Computed values

r²SCAN gives Ni₅Fe₄ (space group I4/mmm, tetragonal) a crystal density of 8.53 g/cc, a ΔE vs. competing phases of 30 meV/atom, a cohesive energy Ec of 4.74 eV atom⁻¹ and a D(EF) of 0.98 per eV per atom.